First-principles data

When PdAu3Sn6(001) (P21/c) (19.2 Å film) is calculated with DFT (PBEsol), the avg. NN distance rNN is 2.704 Å, the film thickness t from the outermost nuclear positions is 18.30 Å and the shortest interatomic distance is 2.616 Å.
We ran DFT (r2SCAN) on Zr2Sb(100) (I4/mmm) (8.2 Å film) and found that its avg. NN distance rNN is 2.937 Å, its film thickness t from the outermost nuclear positions is 6.721 Å and its shortest interatomic distance is 2.882 Å.
When MnP-type NiSi(001) (Pnma) (5.5 Å film) is calculated with DFT (r2SCAN), the avg. NN distance rNN is 2.224 Å, the film thickness t from the outermost nuclear positions is 3.926 Å and the shortest interatomic distance is 2.196 Å.
We ran DFT (PBEsol) on CoPTe(110) (P21/c) (12.2 Å film) and found that its avg. NN distance rNN is 2.269 Å, its film thickness t from the outermost nuclear positions is 11.81 Å and its shortest interatomic distance is 2.051 Å.
When the (110) surface of Ru4FeAl5 (P4/mmm) (4.2 Å film) is calculated with DFT (PBEsol), the avg. NN distance rNN is 2.508 Å, the film thickness t from the outermost nuclear positions is 2.307 Å and the shortest interatomic distance is 2.441 Å.
We ran hybrid DFT (HSE06) on Cd5SeTe4(010) (Imm2) (11.3 Å film) and found that its avg. NN distance rNN is 2.743 Å, its film thickness t from the outermost nuclear positions is 9.486 Å and its shortest interatomic distance is 2.709 Å.
When Y6P5As(010) (C2/m) (11.9 Å film) is calculated with DFT (r2SCAN), the avg. NN distance rNN is 2.764 Å, the film thickness t from the outermost nuclear positions is 10.12 Å and the shortest interatomic distance is 2.702 Å.
We ran DFT (r2SCAN) on Cu2Ru3O8(100) (C2/m) (14.1 Å film) and found that its avg. NN distance rNN is 1.932 Å, its film thickness t from the outermost nuclear positions is 12.65 Å and its shortest interatomic distance is 1.827 Å.
We ran DFT (PBEsol) on CsC8(10-10) (P6/mmm) (8.6 Å film) and found that its avg. NN distance rNN is 1.609 Å, its film thickness t from the outermost nuclear positions is 9.121 Å and its shortest interatomic distance is 1.421 Å.
When a slab cut parallel to the (010) plane of WPt2 (about 8 Å thick, with Ir for the outermost Pt) is calculated with DFT (PBEsol), the avg. NN distance rNN is 2.649 Å, the height difference Δz between the highest and lowest atoms is 5.760 Å and the first-neighbor distance from a substitutional site to the film's host atoms is 2.635 Å.
We ran DFT (r2SCAN) on YNi4Sn6(001) (I-42m) (9.3 Å film) and found that its avg. NN distance rNN is 2.588 Å, its film thickness t from the outermost nuclear positions is 8.919 Å and its shortest interatomic distance is 2.459 Å.
When the (001) surface of Ca4IrPt (C2/c) (7.8 Å film) is calculated with DFT (r2SCAN), the avg. NN distance rNN is 2.801 Å, the film thickness t from the outermost nuclear positions is 6.196 Å and the shortest interatomic distance is 2.609 Å.
When the (001) surface of ScIrGa (Pnma) (3.7 Å film) is calculated with DFT (r2SCAN), the avg. NN distance rNN is 2.549 Å, the film thickness t from the outermost nuclear positions is 3.737 Å and the shortest interatomic distance is 2.453 Å.
When GaAl4PSb4(100) (Imm2) (8.5 Å film) is calculated with hybrid DFT (HSE06), the avg. NN distance rNN is 2.531 Å, the film thickness t from the outermost nuclear positions is 7.111 Å and the shortest interatomic distance is 2.322 Å.
We ran DFT (PBEsol) on the (110) surface of MoCo3Al2 (P4/mmm) (3.9 Å film) and found that its avg. NN distance rNN is 2.416 Å, its film thickness t from the outermost nuclear positions is 2.365 Å and its shortest interatomic distance is 2.398 Å.
We ran DFT (PBEsol) on La3Bi2Se(10-10) (P-3m1) (7.8 Å film) and found that its avg. NN distance rNN is 3.040 Å, its film thickness t from the outermost nuclear positions is 6.509 Å and its shortest interatomic distance is 2.830 Å.
When a two-dimensional (2D) nanosheet of ZrS2IBr (P-1) (1 layer) is calculated with HSE06+D3, the avg. NN distance rNN is 2.465 Å, the height difference Δz between the highest and lowest atoms is 3.947 Å, the unit-cell parameter a is 6.942 Å and the b lattice parameter is 7.046 Å.
We ran DFT (r2SCAN) on PdAu2(11-20) (R-3m) (4.3 Å film) and found that its avg. NN distance rNN is 2.715 Å, its film thickness t from the outermost nuclear positions is 2.821 Å and its shortest interatomic distance is 2.590 Å.
We ran DFT (r2SCAN) on the (010) surface of Sc3SbSe2 (C2/c) (17.6 Å film) and found that its avg. NN distance rNN is 2.729 Å, its film thickness t from the outermost nuclear positions is 16.54 Å and its shortest interatomic distance is 2.601 Å.
When the (010) surface of Ca3Mg2In3 (Immm) (7.4 Å film) is calculated with DFT (r2SCAN), the avg. NN distance rNN is 3.133 Å, the film thickness t from the outermost nuclear positions is 5.496 Å and the shortest interatomic distance is 2.947 Å.
We ran DFT (r2SCAN) on Rh4InSn6(001) (I-42m) (9.7 Å film) and found that its avg. NN distance rNN is 2.600 Å, its film thickness t from the outermost nuclear positions is 8.707 Å and its shortest interatomic distance is 2.523 Å.
When Cs2BaCd2Te4(010) (C2/m) (4.7 Å film) is calculated with DFT (r2SCAN), the avg. NN distance rNN is 3.025 Å, the film thickness t from the outermost nuclear positions is 4.999 Å and the shortest interatomic distance is 2.684 Å.
When TaNbSe8(100) (P422) (11.8 Å film) is calculated with DFT (r2SCAN), the avg. NN distance rNN is 2.579 Å, the film thickness t from the outermost nuclear positions is 9.806 Å and the shortest interatomic distance is 2.479 Å.
We ran DFT (r2SCAN) on Pt2Al3(11-20) (P-3m1) (8.4 Å film) and found that its avg. NN distance rNN is 2.501 Å, its film thickness t from the outermost nuclear positions is 6.330 Å and its shortest interatomic distance is 2.474 Å.
We ran DFT (r2SCAN) on the (001) surface of Tl2CdGeSe4 (I-42m) (6.7 Å film) and found that its avg. NN distance rNN is 2.626 Å, its film thickness t from the outermost nuclear positions is 6.691 Å and its shortest interatomic distance is 2.295 Å.
When KNi2Sb2P2(100) (Immm) (12.6 Å film) is calculated with DFT (r2SCAN), the avg. NN distance rNN is 2.424 Å, the film thickness t from the outermost nuclear positions is 11.20 Å and the shortest interatomic distance is 2.118 Å.
We ran DFT (PBEsol) on La2Ni3(110) (Cmce) (6.6 Å film) and found that its avg. NN distance rNN is 2.455 Å, its film thickness t from the outermost nuclear positions is 5.601 Å and its shortest interatomic distance is 2.293 Å.
When AuCuSn2(10-10) (P-3m1) (7.3 Å film) is calculated with DFT (r2SCAN), the avg. NN distance rNN is 2.636 Å, the film thickness t from the outermost nuclear positions is 6.156 Å and the shortest interatomic distance is 2.472 Å.
When ScAlGe(100) (C2/m) (4.1 Å film) is calculated with DFT (r2SCAN), the avg. NN distance rNN is 2.628 Å, the film thickness t from the outermost nuclear positions is 2.435 Å and the shortest interatomic distance is 2.569 Å.
We ran DFT (r2SCAN) on the (10-10) surface of Ni6Zn2Ge (P-62m) (5.9 Å film) and found that its avg. NN distance rNN is 2.389 Å, its film thickness t from the outermost nuclear positions is 4.057 Å and its shortest interatomic distance is 2.348 Å.
We ran DFT (r2SCAN) on BaAu2InSn(110) (P4/nmm) (7.3 Å film) and found that its avg. NN distance rNN is 2.899 Å, its film thickness t from the outermost nuclear positions is 5.311 Å and its shortest interatomic distance is 2.700 Å.
We ran DFT (PBEsol) on the (11-20) surface of Rh2Co5Ni (R3m) (3.8 Å film) and found that its avg. NN distance rNN is 2.337 Å, its film thickness t from the outermost nuclear positions is 2.523 Å and its shortest interatomic distance is 2.217 Å.